With DFT-r2SCAN, we obtain for the (113) surface of Pt15AlSn4 (space group P4/mmm) a work function of 4.9 eV. Calculations on the (10-10) hexagonal NbBaS3 surface (space group P63/mmc) with DFT-PBEsol yield a work function of 3.5 eV. With DFT-r2SCAN, we obtain for the (0001) hexagonal PtLuP surface (space group P-6m2) a work function of 2.5 eV. Calculations on the (112) tetragonal TiSb2 surface (space group I4/mcm) with r²SCAN+rVV10 yield a work function of 4.5 eV. With DFT-r2SCAN, we obtain for the (100) tetragonal Be4Nb surface (space group I4/mmm) a work function of 4.8 eV. Calculations on the (001) orthorhombic Ni2MgLa surface (space group Pmma) (spin-paired calculation) with DFT-PBEsol yield a work function of 3.5 eV. Calculations on the (013) orthorhombic MnSI surface (space group Pmmn) with r²SCAN+rVV10 yield a work function of 5.6 eV. With r²SCAN+rVV10, we obtain for the (100) orthorhombic InSc3S surface (space group Pnma) a work function of 2.5 eV. With DFT-r2SCAN, we obtain for the (11-20) surface of Hf5Ge3B (space group P63/mcm) a work function of 4.4 eV. With DFT-PBEsol, we obtain for the (221) orthorhombic Zr4N surface (space group Cmce) a work function of 3.8 eV. Calculations on the (0001) hexagonal TiThGe3 surface (space group P63/mmc) with DFT-r2SCAN yield a work function of 3.3 eV. Calculations on the (10-12) hexagonal Nb2Ti2SiC3 surface (space group P63/mmc) with DFT-r2SCAN yield a work function of 3.9 eV. With r²SCAN+rVV10, we obtain for the (32-51) rhombohedral NbTa6 surface (space group R-3) a work function of 4.3 eV. With DFT-r2SCAN, we obtain for the (310) surface of Ho2CdGe2 (space group P4/mbm) a work function of 3.7 eV. Calculations on the (113) orthorhombic WGe2 surface (space group Pnma) with RPBE yield a work function of 4.3 eV. Calculations on the (130) tetragonal Ti4N5 surface (space group I4/m) with DFT-PBEsol yield a work function of 3.9 eV. With r²SCAN+rVV10, we obtain for the (01-12) trigonal SnTe5 surface (space group P-3m1) a work function of 5.1 eV. Calculations on the (103) tetragonal Ni2BaGe2 surface (space group I4/mmm) (spin-paired calculation) with DFT-r2SCAN yield a work function of 3.2 eV. Calculations on the (210) A15 IrNb3 surface with DFT-r2SCAN yield a work function of 4.1 eV. Calculations on the (001) orthorhombic Ni3B surface (space group Pnma) (spin-paired calculation) with DFT-PBEsol yield a work function of 5.2 eV. With DFT-r2SCAN, we obtain for the (010) orthorhombic Cu2KS3 surface (space group Cmcm) a work function of 3.0 eV. Calculations on the (011) orthorhombic NiHf3C surface (space group Cmcm) (spin-paired calculation) with DFT-r2SCAN yield a work function of 3.9 eV. Calculations on the (012) surface of Sc2PdGe (space group P21/m) with DFT-r2SCAN yield a work function of 4.1 eV. With DFT-r2SCAN, we obtain for the (102) orthorhombic Pd4SiAs surface (space group Pnma) a work function of 4.7 eV. With DFT-r2SCAN, we obtain for the (012) monoclinic NiHf2P surface (space group P21/m) (spin-paired calculation) a work function of 3.8 eV. With DFT-r2SCAN, we obtain for the (100) surface of B2 HfRu (space group Pm-3m) a work function of 3.2 eV. Calculations on the (10-11) rhombohedral InNd2Te surface (space group R-3m) with r²SCAN+rVV10 yield a work function of 3.1 eV. With DFT-r2SCAN, we obtain for the (101) orthorhombic GaZr surface (space group Cmcm) a work function of 4.4 eV. Calculations on the (210) orthorhombic CoMnAs surface (space group Pnma) with DFT-r2SCAN yield a work function of 4.4 eV. With DFT-r2SCAN, we obtain for the (112) surface of Sc2TiPt3 (space group Immm) a work function of 4.0 eV. With DFT-r2SCAN, we obtain for the (010) orthorhombic ScGeSi surface (space group Cmcm) a work function of 4.6 eV. Calculations on the (21-30) hexagonal GaFeMn surface (space group P63/mmc) with DFT-r2SCAN yield a work function of 4.5 eV.